r2SCAN run on tetragonal Tl4CdV5O15Cl [P4] finished: bulk modulus K = 37 GPa
r2SCAN+U shifted to the HSE06 gap run on NiB4O7 [Cmcm] finished: direct optical absorption onset E_onset at 1 μm⁻¹ = 5.30 eV, calculated absorption onset energy minus bandgap = 0.35 eV, direct optical absorption onset E_onset at 10 μm⁻¹ = 8.19 eV, α_dir(589 nm) = 0.00 per μm, η_max of an ideal 0.5 μm thick solar cell (direct transitions only) = 0.0 %
r2SCAN+rVV10 run on monoclinic Mo3S7Cl4 [P21/c] finished: calculated Eg = 1.93 eV
r2SCAN+rVV10 run on triclinic C18H14N2O2 [P-1] finished: 2p orbital population per N atom (occupied states) = 3.5, occupied N 2p band center relative to the valence band maximum = -6.11 eV
HSE06 run on rhombohedral Na3Dy3HfS8 [R-3m] (remark: 4f levels left out) finished: calculated minimum direct band gap = 2.85 eV, calculated fundamental gap including spin–orbit effects = 2.78 eV, calculated smallest same-k valence-to-conduction gap with SOC = 2.78 eV
r2SCAN run on cubic Ra2YPuO6 [Fm-3m] finished: calculated Eg = 1.03 eV
r2SCAN run on tetragonal Rh4Zn2GaGe [P4/mmm] finished: CIE L* = 76, CIELAB a* = -1, CIELAB b* = 0.00, chroma (C*ab) = 1
r2SCAN+rVV10 run on Cs3PdAu2Br9 [P-3m1] finished: reflectance dip wavelength = 520 nm, reflectance R(λ_dip) = 10 %
r2SCAN run on tetragonal Sc3Mg2Hf [P4/mmm] finished: bulk modulus K = 58 GPa
r2SCAN run on Ca2Ni3ZnAs4 [P-4m2] finished: bulk modulus K = 98 GPa
r2SCAN run on Pd5Cu2Bi [I4/mmm] finished: imaginary part of the dielectric constant due to interband transitions at 3 eV = 10, imaginary part of the dielectric constant due to interband transitions at 5 eV = 6.2
r2SCAN+rVV10 run on RbSrBr2Cl [Cmcm] finished: stiffness matrix element C11 = 37.6 GPa, stiffness matrix element C12 = 15.8 GPa, stiffness matrix element C13 = 12.1 GPa, stiffness matrix element C22 = 24.6 GPa, stiffness matrix element C23 = 18.0 GPa, stiffness matrix element C33 = 43.7 GPa